Formula, Symmetry, System, Theory, Remark, Result
amorphous indium gallium oxide with an atomic In:Ga ratio of 1:2, -, "H atom (neighbours Ga at 1.59 Å (which has 3 O), Ga at 2.00 Å (4 O); nearest O at 2.52 and 2.55 Å) at an O vacancy holding one H (charge -1; as H on metal; the missing O was bonded to 3 Ga; nearest metals Ga at 1.6 Å, Ga at 2.1 Å, Ga at 2.9 Å, In at 3.1 Å and In at 3.4 Å)", LAK on r²SCAN geometries, "such values missed their lab check, which had only other elements; a learned potential made the glass; metals trap two of the electrons, and in HSE06 such forms are almost never as stable as charge +1; includes a lasting rearrangement of the glass", electric quadrupole coupling constant C_Q of the ²H nucleus 0.088 MHz; electric field gradient asymmetry parameter 0.11
Si2H6 adsorbed on Si-terminated IrSi(011) (axes b < a < c) precovered with 2.5 CH2CHCH2 per nm², -, surface cell area 1.57 nm², rev-vdW-DF2, it may split as it lands, d_max(Si-H) within the adsorbate 1.50 Å; Si–Si bond length in the adsorbate 2.35 Å
amorphous indium gallium oxide with an atomic In:Ga ratio of 1:5, -, "O atom (bonded to 2 In and 2 Ga at 1.83 to 2.36 Å), pristine, quenched model 3", r²SCAN with semicore states, such values missed their lab check; a learned potential made the glass, ¹⁷O QCC (C_Q) -3.71 MHz
Ru(0001) slab with a single H-for-Ru substitution at 2.1 Å depth, -, "H against the vacancy wall, formation of the vacancy counted", rev-vdW-DF2, -, Δz of H from the topmost clean-surface atoms (positive outward) -1.01 Å; off-site relaxation distance of hydrogen 1.04 Å; H–Ru nearest-neighbour distance 1.84 Å; Bader net atomic charge Q(H) -0.12 e; maximal displacement magnitude among host atoms 0.06 Å
Se vacancy with added 2 F near the interface of amorphous Al2O3 on monolayer WSe2, -, at a depth of 1.6 Å in single-layer WSe2 from interface 1, r²SCAN+rVV10, one site in one model; a metastable level in HSE06; the passivant doesn't stay bonded at the defect; the same calculation in HSE06 missed its lab check, "trap energy above the valence band of 1L WSe2, -2/-3 transition 1.39 eV"
H-covered Ge(111) with one adatom bound to each topmost Ge, -, "etch step (*Ge)Ge(OH)3 + HF(g) → *GeH + GeF(OH)3(g) (HF breaking the last Ge-Ge back bond), 1.25 nm² surface cell", r²SCAN+rVV10, "its k-points omit Γ, so the gap may be too wide", "HOMO level of the slab before the etch step (E_vac = 0) -4.81 eV; slab conduction band minimum (CBM) including surface states, relative to vacuum, before reaction -3.32 eV; E_HOMO − E_vac of the slab (after the step, any gaseous product desorbed) -4.69 eV"
gas-phase dissociation Se(OH)(OtBu) → Se(OtBu) + OH, -, -, B2GP-PLYP-D3(BJ)//ωB97X-D3(BJ), not checked against measurements, bond dissociation energy (BDE) at 0 K 2.79 eV
"SnSSe(Se-Sn-S)/SnSe2 in AbC AbC stacking, SnSSe on top and its atoms listed from the bottom", -, "stacking listed bottom to top, anions in uppercase, layers strained to a common in-plane lattice constant", rev-vdW-DF2 with spin-orbit coupling, not checked against measurements, vacuum-aligned VBM at Γ (upper-side vacuum) -6.310 eV; share of the VBM partial charge density in layer 1 from the bottom 90 %; share of the VBM partial charge density in layer 2 from the bottom 10 %; E_CBM at M w.r.t. the vacuum above the top surface -5.789 eV; fraction of the CBM probability density in layer 1 from the bottom 54 %; fraction of the CBM probability density in layer 2 from the bottom 46 %
bixbyite In2O3, Ia-3, "Li on In's site, C2-symmetric In site, charge +1, 1 unpaired electron", hybrid DFT (HSE06), "rough, as an atom is too loosely held to be harmonic", k_stretch(Li–O) for the 2 nearest O atoms 1.2 eV/Å²; Li–O stretching force constant for the 3rd to 4th nearest O atoms -0.5 eV/Å²; k_stretch(Li–O) for the 5th–6th nearest O 0.2 eV/Å²
gas-phase dissociative ionization e⁻ + NbCl5(NCMe) → NbCl4(NCMe) + Cl⁺ + 2 e⁻, -, NCMe: acetonitrile, B2GP-PLYP-D3(BJ)//ωB97X-D3(BJ), not checked against measurements, thermochemical threshold at 0 K 15.87 eV
"initially bare Si0.5Ge0.5(100), with buckled dimers (p(2×2)), after adsorbing 8.2 Cl per nm²", -, "removal of one surface atom as SiCl4(g), 1.23 nm² cell", RPBE//r²SCAN+rVV10, "not checked against measurements; a rebuilt layer, which a real surface needn't reach; an upper bound; one random arrangement of the alloy", "ΔE_rem (minimum over sites found, any ligands supplied by the surface) 1.35 eV"
freestanding monolayer h-BN with Ru substituted at the N site, -, -, rev-vdW-DF2, such values missed their lab check, (+/0) level relative to the valence band maximum -0.06 eV; charge-state transition energy E(+1/0) on the absolute vacuum scale -6.03 eV; acceptor ionization energy (0/−) 2.74 eV; charge-state transition energy E(0/-1) on the absolute vacuum scale -3.23 eV
gas-phase protolysis ScCp2Cl + CH3OH → Sc(CH3O)CpCl + CpH, -, -, ωB97X-D3(BJ), -, S(TS) − S(separated reactants) at 298 K and 1 bar on the singlet spin surface -175.1 J/(mol K); zero-point energy correction to the activation enthalpy from separated reactants (singlet pathway) -9.5 kJ/mol
GaSb (gallium antimonide), F-43m, "Sb-site Si at the 90° Ga-core Shockley partial, Burgers vector 1/6⟨112⟩, line along ⟨110⟩, glide plane (111), core structure: glide set, with the double-period reconstruction, one defect per 17.3 Å of line", HSE06 on r²SCAN geometries, "not checked against measurements; includes the potential of a charged line, which depends on the cell; an electronic state is unsure", "charge transition level ε(+1/-1) at the dislocation core, relative to the bulk VBM 0.33 eV"
GaAl3P4, P-43m, "Ru substitutional on Ga (Ru(Ga)), ordered phase of the alloy", r²SCAN with HSE06 band edges, -, "zero-phonon line (ZPL) for electron capture at q = +1 1.18 eV; lattice reorganization energy λ (e⁻ capture, initial q = +1) 0.21 eV; average phonon energy for electron capture in charge state +1 38 meV; lower bound to the Huang-Rhys S factor for electron capture at a centre in charge state +1 5.4; classical electron capture barrier ΔE_b (initial charge +1) 1.13 eV; emission FWHM at 300 K for electron capture in charge state +1 0.26 eV"
second transition state of water attack on the AlAs model cluster AlCl2(H2O)-AsH2 in aqueous solution (Al–As cleavage pathway), -, "3 further explicit waters, in pure water, hydrolysis; at this point: Al-As breaks", ωB97M-V/SMD//B3LYP-D4, the vibrations don't confirm a saddle, Al-As Wiberg bond order (bond to the leaving group) 0.16; IAO atomic charge at the Al centre 1.20 e; leaving-arsenic IAO charge 0.17 e
V_O near the a-Al2O3/1L-MoS2 interface, -, "within a-Al2O3, 6.2 Å beyond interface 1, first shell of 3 Al", HSE06+D3(BJ), one site in one model; this method missed its lab check, "27Al isotropic hyperfine interaction at the main spin-bearing atom, charge state +1 564.0 MHz"
"GaN(0001), with NH2 on three in four of the top Ga atoms and NH3 on the rest", -, "etch step *Ga + *NH2 + HI(g) → *Ga-I + NH3(g) (HI turning NH2 into NH3), 1.05 nm² cell", rev-vdW-DF2//r²SCAN+rVV10, not checked against measurements; the polar slab has an unscreened field, "most favorable ΔE_r among the sites examined, with reactants and products both at infinite separation -0.93 eV; energy of reaction from the isolated reactants to the adsorbed products, without desorption -0.78 eV"
grain boundary diffusion of Ti along the Σ3(112)[1-10] symmetric tilt boundary of fcc Cu, -, -, DFT (r2SCAN), this method missed its lab check, migration energy of the substitutional titanium–copper vacancy complex along [1-10] 0.61 eV; migration energy of the substitutional titanium–copper vacancy complex along [11-1] 1.03 eV; diffusion barrier of the Ti interstitial or interstitialcy along [1-10] 0.70 eV; diffusion barrier of the Ti interstitial or interstitialcy along [11-1] 0.96 eV
Ta2N (ditantalum nitride), P-3m1, "random distribution of W on the Ta sublattice, c = 12.1/100 per lattice site, or 18% relative to Ta sites only, static ions, directional average", r²SCAN + Kubo-Greenwood on PBEsol geometries, -, residual (zero-temperature) resistivity 27.0 μΩ·cm; ratio of residual resistivity ρ_0 to defect content 2.2 μΩ cm per % of sites
amorphous indium zinc oxide with an atomic In:Zn ratio of 5:1, -, "O atom (bonded to 3 In and 1 Zn; 3.85 Å from the defect) at interstitial H (charge -1; as H on metal; nearest metals In at 1.8 Å, In at 2.3 Å, In at 2.5 Å, In at 3.1 Å and In at 3.1 Å)", LAK on r²SCAN geometries, such values missed their lab check; a learned potential made the glass; usually not the lowest form at this charge; includes a lasting rearrangement of the glass, ¹⁷O QCC (C_Q) -2.23 MHz
ZrSiO4, I41/amd, "Al on Si's site next to P on Si's site, in its lowest form at each charge", HSEsol, the pair may not be bound; not checked against measurements, "lowest eigenvalue of the elastic dipole tensor in charge state -2, with the Fermi level at the VBM (positive for lattice expansion) 11.1 eV; middle of the three eigenvalues of the elastic dipole P, charge state q = -2, Fermi level pinned at the VBM, P > 0 for expansion 12.9 eV; elastic dipole tensor, max. principal value (q = -2, E_F at VBM, > 0 for expansion) 27.4 eV"
Ge vacancy near the interface of pseudomorphic Si on Si0.75Ge0.25(001), -, "d = 2.1 Å from interface 1 into Si0.75Ge0.25, NN: 4 Si", hybrid DFT (HSE06), one site in one model; a nearby site is lower; a lower state of another sort isn't counted; this method missed its lab check; includes rebonding, "vertical transition level relative to the valence band maximum of Si0.75Ge0.25, q = -1 → -2 1.01 eV; Franck-Condon shift in the final state of the -1 → -2 charge transition 0.38 eV; vertical transition level relative to the valence band maximum of Si0.75Ge0.25, q = -2 → -1 0.47 eV; Franck-Condon shift in the final state of the -2 → -1 charge transition 0.16 eV; mass-weighted atomic displacement on charge capture or emission, ΔQ (-1/-2) 6.3 amu^½ Å"
gas-phase reaction MoO2(acac)2 + SiH(NH2)3 → MoH(O)(OSi(NH2)3)(acac)2, -, second reactant: a molecular model of a hydride on nitride; surface modeled: silicon nitride; acac: acetylacetonate, ωB97M-V//ωB97X-D3(BJ), not checked against measurements, activation enthalpy ΔH‡ at 298 K for the singlet pathway from isolated reactants 82.0 kJ/mol